DFT results

When the reaction I* + H* → HI(g) (recombinative desorption) at two top atoms that face each other across a trough (Ge-I and Ge-H) on H-terminated Si(110) except at the reaction site (A = 1.25 nm² per surface cell) is calculated with HSE06-D3(BJ)//r²SCAN+rVV10 (remark: r2SCAN+rVV10 missed its lab check on barriers; no saddle was found), the activation barrier is 2.83 eV.